2H-CuAlO2 (P63/mmc) by SCAN0 => calculated largest eigenvalue gap in the neighborhood of the Fermi level 4.695 eV, calculated HOMO-LUMO gap 4.695 eV
Hf2Nb2CN3 (P2/m), (110) surface, 5.3 Å film by HISS (remark: doubtful: it includes the strain energy of another functional's geometry) => surface energy 2.06 J/m2
NiHfP (No. 62), neutral Ni_P center, 24-atom cell by r²SCAN => electronic density of states near the Fermi level (within about 0.4 eV) 0.495 states/eV per atom
SnPbMgSe3(11-20) surface (No. 156), 4.1 Å film by mTASK => ionization energy 5.19 eV
CsCl2(010) surface (No. 12), 11.8 Å film by HLE16 => calculated minimum direct band gap 1.347 eV
Ge2AlTaO6, Cu_Ge center in a sheet, 1 in 6 by PBEsol+SOC => total spin moment per cell 0.982 Bohr magnetons, maximum site-projected spin moment 0.442 Bohr magnetons, maximum absolute local orbital moment 0.602 Bohr magnetons
InBiTe3 (No. 11) by rVV10 => volume 40.2 Å3/atom
CdZn4S5 (Cm), neutral Cd-on-Zn antisite (site 1 of 4), 30-atom cell, from the pure elements by LDA (remark: doubtful: it includes the strain energy of another functional's geometry) => formation energy 0.24 eV
V3Se4(110) surface (No. 12), 9.6 Å film by GGA-PBEsol (remark: not the ground state) => electronic density of states near the Fermi level (within about 0.2 eV) 0.595 states/eV per atom, near-E_F spin polarization 31.83 %, maximum site-projected spin moment 1.702 Bohr magnetons
SnIn2Au4Sb (No. 139), Bi_Sn center, 1 in 4 by MACE-MPA-0 (machine-learned potential) => substitutional energy 0.25 eV
RhMg2Si (No. 194) by GGA-PBEsol (remark: doubtful) => electronic density of states near the Fermi level (within about 0.4 eV) 0.229 states/eV per atom
AgNCO (No. 11), Ga_Ag center, 1 in 8 by TM => calculated largest eigenvalue gap in the neighborhood of the Fermi level 2.829 eV, calculated HOMO-LUMO gap 2.829 eV